{"compound": "amorphous Al2O3 with 7.2 F per nm²", "system": "surface Al atom (bonded to F and 3 O; 1.6 Å below the adsorbate-free surface's top heavy atom) beside intact adsorbed EtSH, coverage 0.90 per nm²", "method": "PBEsol ΔSCF on r²SCAN+rVV10 geometries", "remark": "its lab check passed, but had no case like this; one small patch, and a learned potential made the glass; the surface is metastable, as it has a lower form; a bond of the surface opens", "Al 2p3/2 CLS relative to the substrate component [eV]": -0.10}
{"compound": "wurtzite GaN", "space_group": "P63mc", "system": "F_N–B_Ga pair, charge state +2, Cs symmetry", "method": "r2SCAN", "mean separation of the defect's boron atom from 3 neighbouring nitrogen atoms [Å]": 1.527, "mean separation of the defect's fluorine atom from 3 neighbouring gallium atoms [Å]": 2.094, "net μ_spin [μ_B]": 0}
{"compound": "low-density amorphous InGaZnO4 (5.53 g/cm³)", "system": "O atom (bonded to 1 In and 3 Zn; 2.82 Å from the defect) at an O vacancy holding one H (charge -1; as H on metal; the missing O was bonded to 1 In, 1 Ga and 2 Zn; nearest metals Zn at 1.9 Å, Ga at 1.9 Å, In at 2.3 Å, Zn at 2.4 Å and Ga at 3.5 Å)", "method": "r2SCAN", "remark": "not checked against measurements; a learned potential made the glass; it may ionize in a larger cell; metals trap two of the electrons, and in HSE06 such forms are almost never as stable as charge +1; without the cell's charged background, about 0.2 eV higher per unit of positive charge; with the core hole its sign may differ", "initial-state ΔBE(O 1s) vs. the O mean in the defect-free film [eV]": 0.14, "initial-state O 1s core-level shift (CLS) from the same atom's binding energy in the pristine structure [eV]": -0.22}
{"compound": "Ni substituting for one Si atom 4.2 Å beneath the Ru/Si-terminated (110) surface of CsCl-type RuSi", "method": "RPBE on rescaled rev-vdW-DF2 geometries", "remark": "the same calculation in rev-vdW-DF2 missed its lab check on pure metals", "substitutional formation energy referenced to ferromagnetic solid Ni and to solid Si [eV]": 1.37}